Simulation summary

According to BEEF-vdW on rescaled rev-vdW-DF2 geometries, Ge_Ni in NiSi₂(111) (Si-terminated, site depth 3.8 Å) (remark: the same calculation in rev-vdW-DF2 missed its lab check on pure metals) has a substitution energy (Ge taken from solid Ge, Ni returned to ferromagnetic solid Ni) of 3.73 eV.
According to r²SCAN+rVV10, the reaction Si-O + H2O → Si-OH + H-O of one molecule with one Si-O bond in fluorosilicate glass (SiOF) with 7 atomic percent fluorine (model composition Si₃₆F₈O₆₈) (at the bond with the lowest transition state found) (remark: barely checked against measurements; the glass is a bond-switching model; probably about 0.2 eV too low, to judge by coupled cluster on molecules) has an activation barrier (from the molecule's lowest state beside the bond) of 0.89 eV.
At the r²SCAN+rVV10 level, an adjacent V_Mo–H_ad pair in a free-standing 2H-MoTe₂ monolayer (remark: such values missed their lab check) shows a transition level above valence band (+2/+1) of -0.52 eV, a transition level below conduction band (+2/+1) of 1.69 eV and a transition level relative to the vacuum level (+2/+1) of -5.59 eV.
At the RPBE//r²SCAN+rVV10 level, the reaction HfCl4 → HfCl3* + Cl* (dissociative adsorption) on unpassivated Al(111) surface (1.10 nm² cell) (remark: not checked against measurements) shows an adsorption energy before reaction (negative if bound) of 0.31 eV and a reaction energy (from the separated reactants to the product) of 0.43 eV.
At the r²SCAN+rVV10 level, Sr on Sn's site in alpha-SnO [P4/nmm] shows a distance from the Sr atom to its nearest neighbour, O (charge 0) of 2.44 Å and a displacement of the Sr atom from the lattice site (charge 0) of 0.15 Å.
At the r2SCAN meta-GGA level, an In atom (bonded to 5 O; 3.20 Å from the defect) at interstitial H (charge -1; as H on metal; nearest metals Ga at 1.6 Å, Ga at 2.0 Å, Ga at 2.8 Å, In at 3.2 Å and In at 3.2 Å) in a-In-Ga-O (cation ratio In:Ga = 1:1) (remark: not checked against measurements; a learned potential made the glass; usually not the lowest form at this charge; without the cell's charged background, about 0.2 eV higher per unit of positive charge; with the core hole its sign may differ) shows an initial-state In 1s binding-energy shift (relative to its element's mean in the defect-free film) of 0.58 eV and an initial-state In 1s binding-energy shift (relative to the same atom without the defect) of -0.06 eV.
According to rev-vdW-DF2, the surface reaction SiHF₂* → SiHF* + F* on the Si-terminated IrSi(011) surface (axes b < a < c) (remark: not checked against measurements) has a reaction energy (each species adsorbed separately) of -0.24 eV.
At the CCSD(T)//ωB97X-D3(BJ) level, gaseous SiMeBr3 (name: tribromo(methyl)silane) (remark: not checked against measurements) shows a vertical ionization energy of 10.61 eV, an adiabatic ionization energy of 10.14 eV, an adiabatic electron affinity of 0.72 eV and an anion vertical detachment energy of 2.49 eV.
According to ωB97M-V//ωB97X-D3(BJ), the gas-phase dissociation Hf(SMe)4⁺ → Hf(SMe)3⁺ (rearranged) + SMe (remark: not checked against measurements) has a dissociation energy at 0 K of 1.90 eV.
At the PBE0-D3(BJ)/SMD//B3LYP-D4 level, the bond-cleaving attack of H₃PO₄ on the Si–O bond of the Si cluster model SiH₂(SiH₃)-OH in water (3 further explicit waters, etchant at 1 mol/L, associative path) (remark: this method missed its lab check) shows a Gibbs energy barrier at 25 °C (largest rise from the reactants or any minimum reached first) of 50.3 kJ/mol and a log10 of the Eyring rate per bond in s⁻¹ (25 °C, 1 mol/L of etchant) of 4.0.
At the CCSD(T)//ωB97X-D3(BJ) level, gaseous SiI2 (name: diiodosilylene) (remark: not checked against measurements) shows a vertical electron affinity of 1.49 eV, an adiabatic electron affinity of 1.78 eV and an anion vertical detachment energy of 1.84 eV.
According to detailed balance with unit sticking on r²SCAN+rVV10//rev-vdW-DF2, BF3 adsorbed on Mo(110) (remark: the same calculation in rev-vdW-DF2 missed its lab check on binding energies) has a log10 of the desorption rate constant in s⁻¹ (200 °C) of 7.1, a log10 of the desorption rate constant in s⁻¹ (300 °C) of 8.7 and a log10 of the desorption rate constant in s⁻¹ (400 °C) of 9.7.